First-principles data

## SbSe<sub>2</sub> in No. 12, 2D slab, 2-layer-thick film
PET-OMat-S+D3(BJ) (machine-learned potential) results
cleavage energy: 0.52 J/m²

## KPb<sub>2</sub>C<sub>2</sub>O<sub>6</sub>F in No. 194, 2D slab, 2-layer-thick film
r2SCAN+rVV10 results
cleavage energy: 0.66 J/m²

## Pb<sub>4</sub>O<sub>2</sub>SBr<sub>2</sub> in No. 12, 2D slab, 2-layer-thick film
rVV10 results
cleavage energy: 0.56 J/m²

## HfZr2S6 in P-31m, sheet, 1 layer
HSE06+D3 results
cleavage energy: 0.24 J/m²